Q: What does PBEsol give for the band of the Si-H stretch of SiH bonded to four Si (one mode per cell) at the reacting site after the step PH3(g) → PH2* + H* (at an adatom and the nearest rest atom (bare Si and bare Si)) on clean Si(111)-2×2 with adatoms (1.5 nm² cell) (remark: not checked against measurements; the product may have lower forms)?
A: The infrared intensity (per cell, field normal to the surface) is 41 km/mol.